DFT results

At the HSE06-D3(BJ)//r2SCAN+rVV10 level, the etch step (*Ge)(*GeH)2GeH + NH3(g) → (*Ge)(*GeH)GeH(NH2) + *GeH2 (NH3 breaking the Ge-Ge chain bond) on Ge(110), with one H on each top Ge atom (1.36 nm² cell) (remark: its k-points omit Γ, so the gap may be too wide) shows a theoretical gap of the thin slab with its surface states (before the step) of 2.47 eV, a highest occupied level of the slab (before the step, relative to vacuum) of -5.13 eV, a lowest unoccupied level of the slab (before the step, relative to vacuum) of -2.66 eV, a theoretical gap of the thin slab with its surface states (at the transition state) of 2.43 eV and a theoretical gap of the thin slab with its surface states (with the products adsorbed) of 2.44 eV. At the r2SCAN+rVV10 level, the etch step (*O)3Si(NH2) + HCl(g) → (*O)2SiCl(NH2) + *OH (HCl breaking the Si-O back bond) on α-cristobalite SiO2(101) slab terminated by 4.9 single Si–OH groups per nm² of surface (computational cell spanning 1.63 nm² in the surface plane) shows a theoretical gap of the thin slab with its surface states (before the step) of 6.04 eV, a theoretical gap of the thin slab with its surface states (at the transition state) of 5.57 eV and a theoretical gap of the thin slab with its surface states (with the products adsorbed) of 5.84 eV. At the HSE06-D3(BJ)//r2SCAN+rVV10 level, the etch step (*Si)2(*SiH)CH + HCl(g) → (*Si)(*SiH)CH2 + *SiCl (HCl breaking the C-Si back bond; C in place of the reacting Si atom) on hydrogen-passivated Si(100)-2×1 surface with one hydrogen atom on each dimer atom (computational cell spanning 1.18 nm² in the surface plane) (remark: its k-points omit Γ, so the gap may be too wide) shows a theoretical gap of the thin slab with its surface states (before the step) of 2.08 eV, a highest occupied level of the slab (before the step, relative to vacuum) of -5.43 eV, a lowest unoccupied level of the slab (before the step, relative to vacuum) of -3.35 eV, a theoretical gap of the thin slab with its surface states (at the transition state) of 2.04 eV and a theoretical gap of the thin slab with its surface states (with the products adsorbed) of 2.20 eV. According to HSE06-D3(BJ)//r2SCAN+rVV10, the etch step (*N)SiF3 + HF(g) + NH3(g) → *NH + NH3(g) + SiF4(g) (HF breaking the last Si-N back bond, with NH3 as the proton's relay; once the site has reacted with 2 HF; the site also has a dative bond to *NH2) on amorphous Si3N4 slab bearing 4.3 NH2 and 4.3 NH per square nanometer of surface (reacting Si initially bonded to three F (1.61, 1.61, 1.63 Å) and two N (1.73, 2.15 Å), breaking the 1.73 Å bond, cell area 1.16 nm²) (remark: one patch of a glass that a learned potential made; one site of one small amorphous model; the surface is metastable, as it has a lower form) has a theoretical gap of the thin slab with its surface states (before the step) of 4.64 eV, a highest occupied level of the slab (before the step, relative to vacuum) of -5.59 eV and a lowest unoccupied level of the slab (before the step, relative to vacuum) of -0.95 eV. At the HSE06-D3(BJ)//r2SCAN+rVV10 level, the etch step (*Ge)(*GeH)(*Si)SiF + HF(g) + H2O(g) → (*GeH)(*Si)SiF2 + *GeH + H2O(g) (HF breaking the Si-Ge back bond, with H2O as the proton's relay) on Si0.5Ge0.5(100)-(2×1):H (one H per dimer atom) (Si site with initial bond lengths Si–F 1.61 Å, Si–Si 2.36 Å, Si–Ge 2.39 and 2.46 Å, cleavage of the 2.39 Å bond, 1.22 nm² surface cell) (remark: its k-points omit Γ, so the gap may be too wide; one random arrangement of the alloy; the saddle covers only a later part of the step) shows a theoretical gap of the thin slab with its surface states (at the transition state) of 1.93 eV.